Calculated properties

| compound | system | method | remark | formation energy (charge -1, Fermi level at VBM) [eV] |
|---|---|---|---|---|
| cubic double perovskite Ba$_{2}$ScTaO$_{6}$ | potassium substitutional on barium, growth conditions giving the lowest defect formation energy | r2SCAN with HSE06 band edges | further charges may be stable | 1.78 |